Calculated properties

Task: estimate the GGA-PBEsol result for sinoite (N₂OSi₂).
Answer: distance from Si to its farthest first-shell neighbor 1.734 angstrom

Task: estimate the r²SCAN result for ordered Sn₀.₂₅Si₀.₇₅ in Fmm2, No. 42 ((001) biaxial strain, ε = +1%).
Answer: distance from Si to its farthest first-shell neighbor 2.633 angstrom and (001) out-of-plane strain -0.746 %